First-principles data

HSE06 predicts that cesium auride oxide (Cs3AuO) (space group Pm-3m) (remark: doubtful) has a theoretical energy gap of 0.75 eV. PBEsol predicts that Al2As2In2PSb (space group Pm) (remark: doubtful) has a directionally averaged hole effective mass (harmonic mean) of 0.125 m_0. BLYP gives HfMo2N (space group Cmmm) a theoretical energy gap of 0.00 eV. rVV10 gives Co2CrNi2 (space group C2/m) (remark: doubtful) a magnetic moment per atom of 0.45 μB/atom.